Formula  Space group  Functional  Result
cubic Li$_{3}$PTe$_{4}$  P$\bar{4}$3m, No. 215  DFT-PBEsol  C$_{44}$ 1.60 GPa; Poisson's ratio (Voigt–Reuss–Hill average) 0.323; polycrystalline longitudinal sound velocity 1.817 km/s; polycrystalline shear wave velocity 0.930 km/s; elastic-constant Debye temperature T$_{D}$ 92.09 K
tetragonal AlCd$_{2}$AgO$_{4}$  I$\bar{4}$2m, No. 121  PET-OMat-S (machine-learned potential)  C$_{44}$ 31.60 GPa; Poisson's ratio (Voigt–Reuss–Hill average) 0.393; polycrystalline longitudinal sound velocity 4.704 km/s; polycrystalline shear wave velocity 1.977 km/s; elastic-constant Debye temperature T$_{D}$ 270.2 K
trigonal WTiC  P31m, No. 157  PET-OMAD-S (machine-learned potential)  C$_{44}$ 138.8 GPa; Poisson's ratio (Voigt–Reuss–Hill average) 0.279; polycrystalline longitudinal sound velocity 6.185 km/s; polycrystalline shear wave velocity 3.425 km/s; elastic-constant Debye temperature T$_{D}$ 491.3 K
hexagonal ZnTi$_{4}$C$_{2}$Sb  P$\bar{6}$m2, No. 187  PET-OMat-S (machine-learned potential)  C$_{44}$ 57.20 GPa; Poisson's ratio (Voigt–Reuss–Hill average) 0.266; polycrystalline longitudinal sound velocity 5.949 km/s; polycrystalline shear wave velocity 3.358 km/s; elastic-constant Debye temperature T$_{D}$ 455.6 K
tetragonal BiLaO$_{2}$I$_{2}$  P4mm, No. 99  PET-OMAD-S (machine-learned potential)  C$_{44}$ 1.37 GPa; Poisson's ratio (Voigt–Reuss–Hill average) 0.259; polycrystalline longitudinal sound velocity 2.506 km/s; polycrystalline shear wave velocity 1.428 km/s; elastic-constant Debye temperature T$_{D}$ 160.4 K
rhombohedral Cd$_{4}$MgS$_{2}$Se$_{3}$  R3m, No. 160  PET-OMat-S (machine-learned potential)  C$_{44}$ 14.23 GPa; Poisson's ratio (Voigt–Reuss–Hill average) 0.347; polycrystalline longitudinal sound velocity 3.865 km/s; polycrystalline shear wave velocity 1.869 km/s; elastic-constant Debye temperature T$_{D}$ 206.7 K
tetragonal InAu$_{3}$Sb$_{2}$  I4/mmm, No. 139  SevenNet-l3i5 (machine-learned potential)  C$_{44}$ 5.86 GPa; Poisson's ratio (Voigt–Reuss–Hill average) 0.431; polycrystalline longitudinal sound velocity 2.801 km/s; polycrystalline shear wave velocity 0.974 km/s; elastic-constant Debye temperature T$_{D}$ 114.0 K
hexagonal ZnMo$_{4}$SiC$_{2}$  P$\bar{6}$m2, No. 187  PET-MAD-S 1.6 (machine-learned potential)  C$_{44}$ 127.2 GPa; Poisson's ratio (Voigt–Reuss–Hill average) 0.301; polycrystalline longitudinal sound velocity 6.121 km/s; polycrystalline shear wave velocity 3.263 km/s; elastic-constant Debye temperature T$_{D}$ 461.1 K
tetragonal Au$_{2}$Cs$_{3}$I  P4/mmm, No. 123  SevenNet-0 (machine-learned potential)  C$_{44}$ 2.64 GPa; Poisson's ratio (Voigt–Reuss–Hill average) 0.291; polycrystalline longitudinal sound velocity 1.605 km/s; polycrystalline shear wave velocity 0.872 km/s; elastic-constant Debye temperature T$_{D}$ 81.32 K
rhombohedral Ga$_{2}$In$_{5}$P$_{5}$As$_{2}$  R3m, No. 160  DFT-PBEsol  C$_{44}$ 29.67 GPa; Poisson's ratio (Voigt–Reuss–Hill average) 0.282; Vickers hardness predicted by an empirical model 5.113 GPa; polycrystalline longitudinal sound velocity 4.772 km/s; polycrystalline shear wave velocity 2.627 km/s; elastic-constant Debye temperature T$_{D}$ 299.7 K
rhombohedral AlHf$_{2}$C  R3m, No. 160  PET-OMAD-S (machine-learned potential)  C$_{44}$ 79.05 GPa; Poisson's ratio (Voigt–Reuss–Hill average) 0.229; polycrystalline longitudinal sound velocity 4.840 km/s; polycrystalline shear wave velocity 2.869 km/s; elastic-constant Debye temperature T$_{D}$ 373.0 K
cubic PdPtTiMg  F$\bar{4}$3m, No. 216  DFT-PBEsol  C$_{44}$ 75.91 GPa; intraband plasma frequency ω$_{p}$ (isotropic average) 4.339 eV; directionally averaged resistivity–mean free path product 10.01 10⁻¹⁶ Ω m²; Poisson's ratio (Voigt–Reuss–Hill average) 0.396